DFT results

La2Ni2Se5 (Pnma), no spin by r²SCAN+rVV10 => volume 21.7 A^3/atom
BaNiAlSi₂ (P4₂/mmc, tetragonal) by r²SCAN => E_f -0.36 eV per atom